Al₃ErSrSiO₃N₄ [No. 186] was studied in r2SCANh, where its D_calc equals 4.92 g cm⁻³ and its signed distance to the hull of all other phases (positive above) equals 47 meV/atom.
Within r2SCAN with independent particles and HSE06's gap, where absorption reaches 1 per μm, Mo₃Sc₂O₁₂ [No. 60] (remark: by direct transitions alone, 0.12 eV above the indirect gap) is found to have an absorption onset (α = 1 μm⁻¹) of 5.27 eV.